Simulation summary

When cyclo[C(C(C)(CH2))CCC(CH3)(O)CHCH]_ad → cyclo[C(C(C)(CH))CCC(CH3)(O)CHCH]_ad + H_ad on the (10-11) surface of Ru is calculated with harmonic transition-state theory on RPBE//rev-vdW-DF2, the log10 of the forward rate coefficient in s⁻¹ at 200 °C is 5.6, the log10 of the forward rate coefficient in s⁻¹ at 300 °C is 6.9, the log10 of the forward rate coefficient in s⁻¹ at 400 °C is 7.9 and the log₁₀(k_−1/s⁻¹), reverse step, per site with θ = 1 for each reacting adsorbate, T = 300 °C is 7.4. We ran r2SCAN on HSE06 geometries on C on Si's site next to C on Si's site in alpha-quartz SiO2 (P3221) (charge +1, spin 1/2, about C1 symmetry, nucleus: Si with 4 O at 1.60 to 1.66 Å, 1.66 Å from the atom with the most spin) and found that its integrated spin magnetization in the atom's Voronoi volume is -0.004 electrons. When MgNiGe (Pnma) is calculated with PBEsol + Boltzmann transport (remark: the same calculation in r2SCAN missed its lab check), the electron mean free path λ along a at 295 K, from the ρλ product and the phonon-limited resistivity is 7.13 nm, the EMFP at 295 K, ∥ b (ρλ product / phonon-limited resistivity) is 8.13 nm, the phonon-limited electron mean free path at 295 K along the c axis, calculated as ρλ divided by the phonon-limited resistivity is 9.29 nm, the a-axis electron mean free path at 295 K (current-weighted average) is 8.65 nm, the b-axis electron mean free path at 295 K (current-weighted average) is 9.57 nm and the current-weighted electron mean free path along the c axis at 295 K is 11.3 nm. When the Cl-transfer step from adsorbed SiH3Cl to the W(110) surface, SiH3Cl* → SiH3* + Cl* is calculated with optB88-vdW//rev-vdW-DF2 (remark: the same calculation in rev-vdW-DF2 missed its lab check; it probably has a faster way to split; only an estimate, as no saddle converged), the reaction barrier measured from the adsorbed reactant is 0.21 eV and the apparent activation energy relative to the gas-phase reactant is -2.31 eV.